{"compound": "Ag2ZnSnS4", "space_group": "I-42m", "method": "r2SCAN's bands fitted to HSE06's (with spin-orbit coupling)", "band gap of the bands used, in HSE06 with spin-orbit coupling [eV]": 1.35}
{"compound": "Ca2Ti3O8", "space_group": "C2/m", "method": "HSEsol", "theoretical least direct gap [eV]": 4.69, "density [g/cm³]": 3.76, "energy above competing phases [meV/atom]": 2}